compound; space group; system; functional; remark; ω_max(Γ) [cm^-1]
delta-Al3Ni2; P-3m1, no. 164; -; GAM; without LO-TO splitting; 399
orthorhombic Al2InN3; Imm2, no. 44; -; DFT-r2SCAN; without LO-TO splitting; 730
tetragonal GaIn2P3; I-4m2, no. 119; at 4 GPa; DFT-PBEsol; without LO-TO splitting; 362
tetragonal Pd2Ti; I4/mmm, no. 139; uniaxial strain ∥ [100]: +3%, transverse dimensions constant; EAM (force field); without LO-TO splitting; 218